HCl* decomposition into Cl* and H* on the Si-terminated (10$\bar{1}$2) surface of NbSi$_2$ precovered with 13.7 F atoms per nm², 1.53 nm² cell | rev-vdW-DF2 (remark: the surface itself rearranges; the layer rearranges into a higher form than its reference, and a lower one may exist; may include a further rebuilding of the surface) | Cl-H bond length in the transition state (breaking bond) 1.44 Å | ν‡ (magnitude of the imaginary frequency, fixed slab) 107 cm-1 | q$_{Bader}$(ads) at the TS -0.13 e | zero-point vibrational energy correction to the forward reaction barrier -0.05 eV